First-principles data

With RPBE//r2SCAN+rVV10, we obtain for the etch step (*N)SnF3 + HF(g) + H2O(g) → *NH + H2O(g) + SnF4(g) (HF breaking the last Sn-N back bond, with H2O as the proton's relay; once the site has reacted with 2 HF; Sn in place of the reacting Si atom; the site also has a dative bond to *NH; the site also has a dative bond to *NH2) on β-Si3N4(0001) with 6.0 NH2 and 6.0 NH per nm² (1.50 nm² cell) (remark: not checked against measurements; a proton is already shared or passed in the adsorbed state) a total binding energy of the two coadsorbed reactants relative to the free molecules and surface (negative if bound) of -0.69 eV. Calculations on the etch step (*Ge)(*GeH)Ge(OH)2 + H2O(g) + H2O(g) → (*GeH)Ge(OH)3 + *GeH + H2O(g) (H2O breaking the Ge-Ge back bond, with a second H2O as the proton's relay; once the site has reacted with 1 H2O) on Ge(110) with a monolayer of H (one on each outermost Ge atom) (simulation box with 1.36 nm² in-plane area) with HSE06-D3(BJ)//r2SCAN+rVV10 with a ωB97M-V cluster correction (remark: not checked against measurements) yield a total binding energy of the two coadsorbed reactants relative to the free molecules and surface (negative if bound) of -0.97 eV, an E_rxn (non-interacting products minus non-interacting reactants) of -0.45 eV, a final-state energy relative to the separated reactants (products still adsorbed) of -0.67 eV and a desorption energy E_des of the volatile product of 0.22 eV. With r2SCAN+rVV10, we obtain for the etch step *ZrF2 + *O + HF(g) + H2O(g) → *ZrF2-F + *O-H + H2O(g) (HF splitting its H-F bond over ZrF2 and O, with H2O as the proton's relay) on fluorinated monoclinic ZrO2(001), with 7.5 bridging F per nm² (simulation box with 1.07 nm² in-plane area) (remark: not checked against measurements) a total binding energy of the two coadsorbed reactants relative to the free molecules and surface (negative if bound) of -1.99 eV, an E_rxn (non-interacting products minus non-interacting reactants) of -1.53 eV, a final-state energy relative to the separated reactants (products still adsorbed) of -2.20 eV and a desorption energy E_des of the volatile product of 0.68 eV. With HSE06-D3(BJ)//r2SCAN+rVV10 with a CCSD(T) cluster correction, we obtain for the etch step (*O)2SiF2 + HF(g) + HF(g) → (*O)SiF3 + *OH + HF(g) (HF breaking the Si-O back bond, with a second HF as the proton's relay; once the site has reacted with 2 HF) on dehydroxylated α-quartz SiO₂(0001) with siloxane bridges (simulation box with 1.44 nm² in-plane area) (remark: not checked against measurements) a total binding energy of the two coadsorbed reactants relative to the free molecules and surface (negative if bound) of -0.68 eV, an E_rxn (non-interacting products minus non-interacting reactants) of -0.25 eV and a final-state energy relative to the separated reactants (products still adsorbed) of -0.55 eV. With r2SCAN+rVV10, we obtain for the etch step (*Ge)(*GeH)(*Si)Si(OH) + HF(g) + H2O(g) → (*Ge)(*Si)SiF(OH) + *GeH2 + H2O(g) (HF breaking the Si-Ge dimer bond, with H2O as the proton's relay) on Si₀.₅Ge₀.₅(100) with Si–OH and Ge–H on every dimer, alternating between the two sides of the row (reacting Si initially bonded to O (1.66 Å), Si (2.36 Å), Ge (2.40 Å) and Ge (2.46 Å), breaking the 2.46 Å bond, cell area 1.22 nm²) (remark: not checked against measurements; one random arrangement of the alloy) a total binding energy of the two coadsorbed reactants relative to the free molecules and surface (negative if bound) of -1.29 eV and an E_rxn (non-interacting products minus non-interacting reactants) of -1.55 eV.